Relaxed structures from a DFT study of atomic Cl adsorbed on Si-terminated TaSi2(10-12) precovered with 5.2 Cl per nm²

They can include metastable forms and reference structures, such as a clean host or a free molecule. Learned potentials proposed many of the starting structures, and made any amorphous part.

A slab (Cl8Si60Ta27), relaxed in rev-vdW-DF2 with the first 45 atoms held:
95
Lattice="14.3049 0 0 -4.6427 10.6756 0 0 0 25" pbc="T T F"
Si 10.787 1.638 6
Si 6.519 2.264 6.038
Si -0.298 5.197 6
Si 9.74 5.822 6.038
Si 2.923 8.755 6
Si -1.344 9.381 6.038
Si 13.721 0.529 6.488
Si 2.636 4.087 6.488
Si 5.857 7.646 6.488
Ta 8.317 0.564 6.88
Si 4.068 1.101 6.86
Ta 11.538 4.123 6.88
Si 7.289 4.66 6.86
Ta 0.454 7.681 6.88
Si 10.509 8.218 6.86
Ta 0.257 3.004 7.31
Ta 3.478 6.563 7.31
Ta 6.698 10.121 7.31
Ta 1.67 0.107 7.74
Ta 4.891 3.665 7.74
Ta 8.112 7.224 7.74
Si 9.069 3.049 7.759
Si -2.015 6.607 7.759
Si 1.205 10.166 7.759
Si 12.182 1.921 8.132
Si 1.098 5.48 8.132
Si 4.319 9.038 8.132
Si 6.761 2.045 8.581
Si 2.493 2.671 8.62
Si 9.981 5.604 8.581
Si 5.714 6.229 8.62
Si -1.103 9.162 8.581
Si 8.935 9.788 8.62
Si 9.695 0.936 9.069
Si -1.389 4.494 9.069
Si 1.831 8.053 9.069
Si 0.042 1.508 9.442
Si 3.263 5.067 9.442
Si 6.483 8.625 9.442
Ta 4.291 0.971 9.461
Ta 7.512 4.53 9.461
Ta 10.733 8.088 9.461
Ta 10.536 3.411 9.891
Ta -0.548 6.97 9.891
Ta 2.672 10.528 9.891
Ta 11.954 0.525 10.281
Si 5.058 3.451 10.319
Ta 0.87 4.082 10.278
Si 8.278 7.006 10.319
Ta 4.088 7.633 10.278
Si -2.812 10.563 10.319
Si 8.186 2.317 10.7
Si 11.402 5.884 10.694
Si 0.314 9.442 10.696
Si 12.78 3.086 11.128
Si 1.696 6.645 11.132
Si 4.91 10.199 11.143
Si 2.664 2.45 11.243
Si 5.89 6.012 11.245
Si 9.108 9.566 11.242
Si 5.669 1.359 11.738
Si 8.903 4.916 11.741
Si -2.187 8.473 11.749
Ta 0.249 1.423 11.981
Ta 3.468 4.983 11.986
Ta 6.698 8.539 11.988
Si 10.429 1.863 12.18
Si -0.672 5.421 12.162
Si 2.556 8.992 12.166
Ta 3.317 0.252 12.411
Ta 6.542 3.81 12.414
Ta 9.766 7.365 12.414
Ta 7.922 0.85 12.844
Ta 11.172 4.387 12.802
Ta 0.084 7.94 12.806
Si 12.217 0.327 12.908
Si 1.1 3.883 12.9
Si 4.297 7.396 12.92
Si 4.181 2.817 13.135
Si 7.417 6.367 13.13
Si -3.677 9.929 13.131
Si 8.856 3.142 13.486
Si -2.229 6.68 13.487
Si 0.969 10.235 13.482
Si 5.037 9.8 13.554
Si 13.046 2.783 13.724
Si 1.882 6.268 13.726
Cl 3.314 1.59 14.744
Cl 6.562 5.142 14.754
Cl 9.795 8.699 14.755
Cl 6.662 0.536 15.136
Cl 9.966 4.035 15.138
Cl -1.121 7.569 15.139
Cl -0.904 2.381 15.771
Cl 2.235 5.859 15.774

A slab (Cl8Si60Ta27), relaxed in rev-vdW-DF2 with the first 45 atoms held:
95
Lattice="14.3049 0 0 -4.6427 10.6756 0 0 0 25" pbc="T T F"
Si 10.787 1.638 6
Si 6.519 2.264 6.038
Si -0.298 5.197 6
Si 9.74 5.822 6.038
Si 2.923 8.755 6
Si -1.344 9.381 6.038
Si 13.721 0.529 6.488
Si 2.636 4.087 6.488
Si 5.857 7.646 6.488
Ta 8.317 0.564 6.88
Si 4.068 1.101 6.86
Ta 11.538 4.123 6.88
Si 7.289 4.66 6.86
Ta 0.454 7.681 6.88
Si 10.509 8.218 6.86
Ta 0.257 3.004 7.31
Ta 3.478 6.563 7.31
Ta 6.698 10.121 7.31
Ta 1.67 0.107 7.74
Ta 4.891 3.665 7.74
Ta 8.112 7.224 7.74
Si 9.069 3.049 7.759
Si -2.015 6.607 7.759
Si 1.205 10.166 7.759
Si 12.182 1.921 8.132
Si 1.098 5.48 8.132
Si 4.319 9.038 8.132
Si 6.761 2.045 8.581
Si 2.493 2.671 8.62
Si 9.981 5.604 8.581
Si 5.714 6.229 8.62
Si -1.103 9.162 8.581
Si 8.935 9.788 8.62
Si 9.695 0.936 9.069
Si -1.389 4.494 9.069
Si 1.831 8.053 9.069
Si 0.042 1.508 9.442
Si 3.263 5.067 9.442
Si 6.483 8.625 9.442
Ta 4.291 0.971 9.461
Ta 7.512 4.53 9.461
Ta 10.733 8.088 9.461
Ta 10.536 3.411 9.891
Ta -0.548 6.97 9.891
Ta 2.672 10.528 9.891
Ta 11.952 0.52 10.283
Si 5.054 3.447 10.326
Ta 0.871 4.084 10.283
Si 8.269 7.01 10.311
Ta 4.091 7.638 10.279
Si -2.819 10.555 10.309
Si 8.181 2.322 10.696
Si 11.404 5.881 10.698
Si 0.313 9.441 10.695
Si 12.79 3.075 11.138
Si 1.689 6.645 11.136
Si 4.918 10.197 11.133
Si 2.659 2.447 11.247
Si 9.136 9.589 11.245
Si 5.887 6.01 11.264
Si -2.202 8.498 11.735
Si 5.66 1.352 11.761
Si 8.889 4.912 11.761
Ta 0.266 1.391 12.012
Ta 3.462 4.984 11.989
Ta 6.703 8.538 11.996
Si 10.42 1.868 12.16
Si -0.701 5.442 12.197
Si 2.544 8.984 12.178
Ta 3.289 0.244 12.407
Ta 6.541 3.799 12.427
Ta 9.764 7.374 12.375
Ta 7.944 0.826 12.803
Ta 11.17 4.388 12.807
Ta 0.07 7.946 12.808
Si 12.211 0.356 12.914
Si 1.097 3.915 12.9
Si 4.334 7.463 12.903
Si 4.17 2.812 13.135
Si 7.426 6.376 13.146
Si -3.781 9.787 13.255
Si 8.858 3.113 13.492
Si -2.3 6.737 13.529
Si 0.968 10.237 13.495
Si 13.074 2.824 13.732
Si 1.966 6.37 13.731
Si 5.229 9.961 13.739
Cl 3.295 1.586 14.739
Cl 6.557 5.133 14.749
Cl 6.734 0.457 15.133
Cl 9.972 3.999 15.14
Cl -1.106 7.595 15.146
Cl -0.875 2.416 15.772
Cl 2.313 5.946 15.771
Cl 5.548 9.524 15.779

A slab (Cl8Si60Ta27), relaxed in rev-vdW-DF2 with the first 45 atoms held:
95
Lattice="14.3049 0 0 -4.6427 10.6756 0 0 0 25" pbc="T T F"
Si 10.787 1.638 6
Si 6.519 2.264 6.038
Si -0.298 5.197 6
Si 9.74 5.822 6.038
Si 2.923 8.755 6
Si -1.344 9.381 6.038
Si 13.721 0.529 6.488
Si 2.636 4.087 6.488
Si 5.857 7.646 6.488
Ta 8.317 0.564 6.88
Si 4.068 1.101 6.86
Ta 11.538 4.123 6.88
Si 7.289 4.66 6.86
Ta 0.454 7.681 6.88
Si 10.509 8.218 6.86
Ta 0.257 3.004 7.31
Ta 3.478 6.563 7.31
Ta 6.698 10.121 7.31
Ta 1.67 0.107 7.74
Ta 4.891 3.665 7.74
Ta 8.112 7.224 7.74
Si 9.069 3.049 7.759
Si -2.015 6.607 7.759
Si 1.205 10.166 7.759
Si 12.182 1.921 8.132
Si 1.098 5.48 8.132
Si 4.319 9.038 8.132
Si 6.761 2.045 8.581
Si 2.493 2.671 8.62
Si 9.981 5.604 8.581
Si 5.714 6.229 8.62
Si -1.103 9.162 8.581
Si 8.935 9.788 8.62
Si 9.695 0.936 9.069
Si -1.389 4.494 9.069
Si 1.831 8.053 9.069
Si 0.042 1.508 9.442
Si 3.263 5.067 9.442
Si 6.483 8.625 9.442
Ta 4.291 0.971 9.461
Ta 7.512 4.53 9.461
Ta 10.733 8.088 9.461
Ta 10.536 3.411 9.891
Ta -0.548 6.97 9.891
Ta 2.672 10.528 9.891
Ta 11.953 0.523 10.281
Si 5.057 3.438 10.325
Ta 0.869 4.079 10.279
Si 8.272 7.006 10.322
Ta 4.092 7.657 10.323
Si -2.808 10.565 10.323
Si 8.186 2.315 10.696
Si 11.404 5.886 10.694
Si 0.298 9.458 10.692
Si 12.778 3.087 11.129
Si 1.694 6.649 11.138
Si 4.932 10.268 11.147
Si 5.901 6.003 11.234
Si 9.12 9.568 11.238
Si 2.664 2.436 11.257
Si 5.642 1.344 11.742
Si 8.899 4.925 11.737
Si -2.179 8.473 11.747
Ta 0.247 1.424 11.979
Ta 3.451 4.958 11.986
Ta 6.713 8.555 11.984
Si 2.51 8.993 12.146
Si 10.446 1.871 12.201
Si -0.673 5.435 12.159
Ta 3.33 0.233 12.414
Ta 6.536 3.802 12.429
Ta 9.767 7.364 12.414
Ta 11.177 4.394 12.804
Ta 0.092 7.975 12.813
Si 12.238 0.307 12.912
Ta 7.88 0.863 12.855
Si 1.081 3.866 12.901
Si 4.243 7.237 12.963
Si 7.41 6.384 13.134
Si -3.677 9.934 13.135
Si 4.194 2.808 13.154
Si 4.764 9.44 13.431
Si 8.852 3.165 13.458
Si -2.231 6.689 13.492
Si 1.039 10.326 13.573
Si 13.051 2.791 13.724
Si 1.772 6.19 13.728
Cl 3.361 1.571 14.763
Cl 6.561 5.144 14.753
Cl 9.794 8.703 14.755
Cl 9.952 4.003 15.144
Cl -1.131 7.597 15.138
Cl 8.986 0.007 15.168
Cl -0.926 2.369 15.772
Cl 2.135 5.788 15.777

A slab (Cl8Si60Ta27), relaxed in rev-vdW-DF2 with the first 45 atoms held:
95
Lattice="14.3049 0 0 -4.6427 10.6756 0 0 0 25" pbc="T T F"
Si 10.787 1.638 6
Si 6.519 2.264 6.038
Si -0.298 5.197 6
Si 9.74 5.822 6.038
Si 2.923 8.755 6
Si -1.344 9.381 6.038
Si 13.721 0.529 6.488
Si 2.636 4.087 6.488
Si 5.857 7.646 6.488
Ta 8.317 0.564 6.88
Si 4.068 1.101 6.86
Ta 11.538 4.123 6.88
Si 7.289 4.66 6.86
Ta 0.454 7.681 6.88
Si 10.509 8.218 6.86
Ta 0.257 3.004 7.31
Ta 3.478 6.563 7.31
Ta 6.698 10.121 7.31
Ta 1.67 0.107 7.74
Ta 4.891 3.665 7.74
Ta 8.112 7.224 7.74
Si 9.069 3.049 7.759
Si -2.015 6.607 7.759
Si 1.205 10.166 7.759
Si 12.182 1.921 8.132
Si 1.098 5.48 8.132
Si 4.319 9.038 8.132
Si 6.761 2.045 8.581
Si 2.493 2.671 8.62
Si 9.981 5.604 8.581
Si 5.714 6.229 8.62
Si -1.103 9.162 8.581
Si 8.935 9.788 8.62
Si 9.695 0.936 9.069
Si -1.389 4.494 9.069
Si 1.831 8.053 9.069
Si 0.042 1.508 9.442
Si 3.263 5.067 9.442
Si 6.483 8.625 9.442
Ta 4.291 0.971 9.461
Ta 7.512 4.53 9.461
Ta 10.733 8.088 9.461
Ta 10.536 3.411 9.891
Ta -0.548 6.97 9.891
Ta 2.672 10.528 9.891
Ta 11.952 0.527 10.281
Si 5.061 3.45 10.329
Ta 0.875 4.081 10.274
Si 8.279 6.997 10.335
Ta 4.095 7.641 10.28
Si -2.813 10.564 10.329
Si 8.175 2.331 10.686
Si 11.4 5.875 10.694
Si 0.319 9.441 10.697
Si 1.698 6.65 11.137
Si 4.911 10.212 11.137
Si 12.782 3.096 11.151
Si 2.666 2.45 11.253
Si 5.883 5.997 11.267
Si 9.102 9.56 11.255
Si 5.68 1.355 11.75
Si 8.875 4.888 11.769
Si -2.195 8.464 11.763
Ta 0.243 1.43 11.991
Ta 3.464 4.98 11.988
Ta 6.679 8.54 11.991
Si 10.367 1.88 12.128
Si -0.661 5.43 12.185
Si 2.562 8.999 12.178
Ta 3.326 0.245 12.422
Ta 6.57 3.784 12.423
Ta 9.764 7.35 12.445
Ta 7.962 0.879 12.81
Ta 11.151 4.388 12.786
Ta 0.089 7.952 12.81
Si 12.168 0.378 12.9
Si 1.105 3.883 12.901
Si 4.334 7.463 12.907
Si 4.193 2.816 13.139
Si 7.412 6.362 13.144
Si -3.68 9.938 13.136
Si -2.23 6.666 13.514
Si 1.001 10.247 13.498
Si 9.005 3.192 13.654
Si 1.976 6.364 13.732
Si 5.211 9.976 13.737
Si 12.943 2.754 13.782
Cl 3.338 1.586 14.749
Cl 6.606 5.115 14.761
Cl 9.773 8.718 14.752
Cl 6.735 0.498 15.136
Cl -1.107 7.585 15.145
Cl -0.83 2.314 15.781
Cl 2.312 5.925 15.771
Cl 5.541 9.504 15.769

A slab (Cl9Si60Ta27), relaxed in rev-vdW-DF2 with the first 45 atoms held:
96
Lattice="14.3049 0 0 -4.6427 10.6756 0 0 0 22.5" pbc="T T F"
Si 10.787 1.638 6
Si 6.519 2.264 6.038
Si -0.298 5.197 6
Si 9.74 5.822 6.038
Si 2.923 8.755 6
Si -1.344 9.381 6.038
Si 13.721 0.529 6.488
Si 2.636 4.087 6.488
Si 5.857 7.646 6.488
Ta 8.317 0.564 6.88
Si 4.068 1.101 6.86
Ta 11.538 4.123 6.88
Si 7.289 4.66 6.86
Ta 0.454 7.681 6.88
Si 10.509 8.218 6.86
Ta 0.257 3.004 7.31
Ta 3.478 6.563 7.31
Ta 6.698 10.121 7.31
Ta 1.67 0.107 7.74
Ta 4.891 3.665 7.74
Ta 8.112 7.224 7.74
Si 9.069 3.049 7.759
Si -2.015 6.607 7.759
Si 1.205 10.166 7.759
Si 12.182 1.921 8.132
Si 1.098 5.48 8.132
Si 4.319 9.038 8.132
Si 6.761 2.045 8.581
Si 2.493 2.671 8.62
Si 9.981 5.604 8.581
Si 5.714 6.229 8.62
Si -1.103 9.162 8.581
Si 8.935 9.788 8.62
Si 9.695 0.936 9.069
Si -1.389 4.494 9.069
Si 1.831 8.053 9.069
Si 0.042 1.508 9.442
Si 3.263 5.067 9.442
Si 6.483 8.625 9.442
Ta 4.291 0.971 9.461
Ta 7.512 4.53 9.461
Ta 10.733 8.088 9.461
Ta 10.536 3.411 9.891
Ta -0.548 6.97 9.891
Ta 2.672 10.528 9.891
Ta 11.955 0.523 10.276
Si 5.054 3.447 10.323
Ta 0.871 4.082 10.276
Si 8.275 7.005 10.323
Ta 4.092 7.641 10.276
Si -2.809 10.564 10.323
Si 8.18 2.323 10.695
Si 11.401 5.882 10.695
Si 0.317 9.44 10.695
Si 12.781 3.087 11.132
Si 1.697 6.646 11.132
Si 4.917 10.204 11.132
Si 2.663 2.448 11.248
Si 5.884 6.007 11.248
Si 9.105 9.565 11.248
Si 5.674 1.354 11.753
Si 8.895 4.913 11.753
Si -2.189 8.471 11.753
Ta 0.243 1.419 11.986
Ta 3.464 4.978 11.986
Ta 6.685 8.536 11.986
Si 10.418 1.865 12.169
Si -0.666 5.423 12.169
Si 2.554 8.982 12.169
Ta 3.32 0.247 12.421
Ta 6.541 3.806 12.421
Ta 9.762 7.364 12.421
Ta 7.949 0.826 12.805
Ta 11.169 4.384 12.805
Ta 0.085 7.943 12.805
Si 12.193 0.338 12.901
Si 1.109 3.896 12.901
Si 4.329 7.455 12.901
Si 4.184 2.811 13.135
Si 7.405 6.37 13.135
Si -3.679 9.929 13.135
Si 8.856 3.118 13.492
Si -2.229 6.676 13.492
Si 0.992 10.235 13.492
Si 13.059 2.807 13.731
Si 1.975 6.365 13.731
Si 5.196 9.924 13.732
Cl 3.338 1.586 14.753
Cl 6.56 5.144 14.754
Cl 9.78 8.703 14.754
Cl 6.748 0.452 15.139
Cl 9.968 4.011 15.138
Cl -1.115 7.569 15.138
Cl -0.908 2.373 15.772
Cl 2.312 5.931 15.772
Cl 5.533 9.49 15.772

A slab (Cl9Si60Ta27), relaxed in rev-vdW-DF2 with the first 45 atoms held:
96
Lattice="14.3049 0 0 -4.6427 10.6756 0 0 0 22.5" pbc="T T F"
Si 10.787 1.638 6
Si 6.519 2.264 6.038
Si -0.298 5.197 6
Si 9.74 5.822 6.038
Si 2.923 8.755 6
Si -1.344 9.381 6.038
Si 13.721 0.529 6.488
Si 2.636 4.087 6.488
Si 5.857 7.646 6.488
Ta 8.317 0.564 6.88
Si 4.068 1.101 6.86
Ta 11.538 4.123 6.88
Si 7.289 4.66 6.86
Ta 0.454 7.681 6.88
Si 10.509 8.218 6.86
Ta 0.257 3.004 7.31
Ta 3.478 6.563 7.31
Ta 6.698 10.121 7.31
Ta 1.67 0.107 7.74
Ta 4.891 3.665 7.74
Ta 8.112 7.224 7.74
Si 9.069 3.049 7.759
Si -2.015 6.607 7.759
Si 1.205 10.166 7.759
Si 12.182 1.921 8.132
Si 1.098 5.48 8.132
Si 4.319 9.038 8.132
Si 6.761 2.045 8.581
Si 2.493 2.671 8.62
Si 9.981 5.604 8.581
Si 5.714 6.229 8.62
Si -1.103 9.162 8.581
Si 8.935 9.788 8.62
Si 9.695 0.936 9.069
Si -1.389 4.494 9.069
Si 1.831 8.053 9.069
Si 0.042 1.508 9.442
Si 3.263 5.067 9.442
Si 6.483 8.625 9.442
Ta 4.291 0.971 9.461
Ta 7.512 4.53 9.461
Ta 10.733 8.088 9.461
Ta 10.536 3.411 9.891
Ta -0.548 6.97 9.891
Ta 2.672 10.528 9.891
Ta 11.956 0.523 10.277
Si 5.054 3.447 10.324
Ta 0.871 4.082 10.277
Si 8.275 7.005 10.324
Ta 4.092 7.641 10.277
Si -2.81 10.564 10.324
Si 8.18 2.324 10.695
Si 11.4 5.882 10.695
Si 0.316 9.441 10.695
Si 12.781 3.088 11.131
Si 1.697 6.646 11.131
Si 4.918 10.205 11.131
Si 2.663 2.448 11.248
Si 5.884 6.007 11.248
Si 9.105 9.565 11.248
Si 5.674 1.354 11.753
Si 8.895 4.913 11.753
Si -2.19 8.471 11.753
Ta 0.245 1.42 11.986
Ta 3.465 4.978 11.986
Ta 6.686 8.537 11.986
Si 10.416 1.864 12.169
Si -0.668 5.423 12.169
Si 2.553 8.981 12.169
Ta 3.32 0.247 12.422
Ta 6.541 3.805 12.422
Ta 9.762 7.364 12.422
Ta 7.948 0.825 12.805
Ta 11.169 4.384 12.805
Ta 0.084 7.942 12.805
Si 12.191 0.337 12.901
Si 1.107 3.896 12.901
Si 4.328 7.454 12.901
Si 4.184 2.811 13.136
Si 7.405 6.37 13.136
Si -3.68 9.928 13.136
Si 8.855 3.118 13.493
Si -2.229 6.676 13.493
Si 0.991 10.235 13.493
Si 13.047 2.793 13.731
Si 1.965 6.354 13.731
Si 5.184 9.911 13.731
Cl 3.339 1.586 14.754
Cl 6.56 5.144 14.754
Cl 9.78 8.703 14.754
Cl 6.747 0.453 15.139
Cl 9.968 4.011 15.139
Cl -1.116 7.569 15.139
Cl -0.909 2.367 15.771
Cl 2.313 5.927 15.771
Cl 5.533 9.485 15.771

A slab (Cl9Si60Ta27), relaxed in rev-vdW-DF2 with the first 45 atoms held:
96
Lattice="14.3049 0 0 -4.6427 10.6756 0 0 0 22.5" pbc="T T F"
Si 10.787 1.638 6
Si 6.519 2.264 6.038
Si -0.298 5.197 6
Si 9.74 5.822 6.038
Si 2.923 8.755 6
Si -1.344 9.381 6.038
Si 13.721 0.529 6.488
Si 2.636 4.087 6.488
Si 5.857 7.646 6.488
Ta 8.317 0.564 6.88
Si 4.068 1.101 6.86
Ta 11.538 4.123 6.88
Si 7.289 4.66 6.86
Ta 0.454 7.681 6.88
Si 10.509 8.218 6.86
Ta 0.257 3.004 7.31
Ta 3.478 6.563 7.31
Ta 6.698 10.121 7.31
Ta 1.67 0.107 7.74
Ta 4.891 3.665 7.74
Ta 8.112 7.224 7.74
Si 9.069 3.049 7.759
Si -2.015 6.607 7.759
Si 1.205 10.166 7.759
Si 12.182 1.921 8.132
Si 1.098 5.48 8.132
Si 4.319 9.038 8.132
Si 6.761 2.045 8.581
Si 2.493 2.671 8.62
Si 9.981 5.604 8.581
Si 5.714 6.229 8.62
Si -1.103 9.162 8.581
Si 8.935 9.788 8.62
Si 9.695 0.936 9.069
Si -1.389 4.494 9.069
Si 1.831 8.053 9.069
Si 0.042 1.508 9.442
Si 3.263 5.067 9.442
Si 6.483 8.625 9.442
Ta 4.291 0.971 9.461
Ta 7.512 4.53 9.461
Ta 10.733 8.088 9.461
Ta 10.536 3.411 9.891
Ta -0.548 6.97 9.891
Ta 2.672 10.528 9.891
Ta 11.949 0.521 10.33
Si 5.061 3.451 10.313
Ta 0.87 4.075 10.283
Si 8.261 7.016 10.332
Ta 4.09 7.637 10.292
Si -2.822 10.558 10.317
Si 8.136 2.324 10.677
Si 11.4 5.872 10.699
Si 0.3 9.448 10.692
Si 12.796 3.116 11.13
Si 1.705 6.649 11.133
Si 2.703 2.456 11.215
Si 5.911 6.021 11.223
Si 4.915 10.21 11.207
Si 9.106 9.568 11.255
Si 5.647 1.37 11.746
Si -2.178 8.473 11.744
Si 8.91 4.918 11.75
Ta 0.311 1.455 11.961
Si 10.265 1.877 12.047
Ta 3.476 4.985 11.982
Ta 6.678 8.526 11.999
Si -0.66 5.438 12.102
Si 2.505 8.984 12.104
Ta 3.31 0.257 12.405
Ta 6.539 3.819 12.408
Ta 9.786 7.344 12.414
Ta 7.883 0.853 12.823
Ta 11.2 4.348 12.827
Ta 0.089 7.929 12.807
Si 1.149 3.937 12.885
Si 12.316 1.133 12.972
Si 4.326 7.269 12.97
Si 4.18 2.829 13.145
Si 7.42 6.364 13.138
Si -3.659 9.933 13.114
Si 8.831 3.127 13.502
Si -2.211 6.652 13.472
Si 0.934 10.235 13.475
Si 4.547 9.481 13.592
Si 1.889 6.283 13.744
Si -0.939 3.17 13.881
Cl 7.152 9.963 14.199
Cl 3.295 1.607 14.745
Cl 6.592 5.116 14.771
Cl 9.971 8.643 14.771
Cl 6.612 0.537 15.132
Cl 10.012 3.948 15.141
Cl -1.092 7.513 15.141
Cl 2.257 5.863 15.788
Cl -0.57 2.763 15.916

A slab (Cl8Si60Ta27), relaxed in rev-vdW-DF2 with the first 45 atoms held:
95
Lattice="14.3049 0 0 -4.6427 10.6756 0 0 0 22.5" pbc="T T F"
Si 10.787 1.638 6
Si 6.519 2.264 6.038
Si -0.298 5.197 6
Si 9.74 5.822 6.038
Si 2.923 8.755 6
Si -1.344 9.381 6.038
Si 13.721 0.529 6.488
Si 2.636 4.087 6.488
Si 5.857 7.646 6.488
Ta 8.317 0.564 6.88
Si 4.068 1.101 6.86
Ta 11.538 4.123 6.88
Si 7.289 4.66 6.86
Ta 0.454 7.681 6.88
Si 10.509 8.218 6.86
Ta 0.257 3.004 7.31
Ta 3.478 6.563 7.31
Ta 6.698 10.121 7.31
Ta 1.67 0.107 7.74
Ta 4.891 3.665 7.74
Ta 8.112 7.224 7.74
Si 9.069 3.049 7.759
Si -2.015 6.607 7.759
Si 1.205 10.166 7.759
Si 12.182 1.921 8.132
Si 1.098 5.48 8.132
Si 4.319 9.038 8.132
Si 6.761 2.045 8.581
Si 2.493 2.671 8.62
Si 9.981 5.604 8.581
Si 5.714 6.229 8.62
Si -1.103 9.162 8.581
Si 8.935 9.788 8.62
Si 9.695 0.936 9.069
Si -1.389 4.494 9.069
Si 1.831 8.053 9.069
Si 0.042 1.508 9.442
Si 3.263 5.067 9.442
Si 6.483 8.625 9.442
Ta 4.291 0.971 9.461
Ta 7.512 4.53 9.461
Ta 10.733 8.088 9.461
Ta 10.536 3.411 9.891
Ta -0.548 6.97 9.891
Ta 2.672 10.528 9.891
Ta 11.954 0.526 10.281
Si 5.058 3.451 10.319
Ta 0.87 4.082 10.278
Si 8.277 7.006 10.319
Ta 4.088 7.633 10.277
Si -2.812 10.563 10.319
Si 8.186 2.317 10.7
Si 11.402 5.884 10.693
Si 0.314 9.442 10.695
Si 12.781 3.086 11.128
Si 1.696 6.645 11.132
Si 4.91 10.199 11.143
Si 2.664 2.45 11.244
Si 5.888 6.012 11.246
Si 9.108 9.565 11.242
Si 5.669 1.359 11.738
Si 8.902 4.916 11.742
Si -2.187 8.472 11.749
Ta 0.248 1.423 11.981
Ta 3.468 4.983 11.986
Ta 6.697 8.539 11.989
Si 10.43 1.864 12.18
Si -0.672 5.422 12.16
Si 2.556 8.994 12.165
Ta 3.317 0.252 12.412
Ta 6.541 3.81 12.415
Ta 9.766 7.365 12.415
Ta 7.922 0.85 12.844
Ta 11.171 4.387 12.802
Ta 0.084 7.94 12.807
Si 12.218 0.327 12.906
Si 1.099 3.886 12.901
Si 4.294 7.398 12.918
Si 4.181 2.817 13.136
Si 7.416 6.368 13.13
Si -3.678 9.928 13.13
Si 8.856 3.141 13.485
Si -2.229 6.679 13.487
Si 0.969 10.235 13.483
Si 5.039 9.802 13.555
Si 13.042 2.777 13.725
Si 1.885 6.27 13.728
Cl 3.312 1.591 14.744
Cl 6.56 5.143 14.754
Cl 9.794 8.699 14.756
Cl 6.661 0.537 15.136
Cl 9.967 4.033 15.138
Cl -1.122 7.568 15.138
Cl -0.929 2.363 15.774
Cl 2.237 5.858 15.776
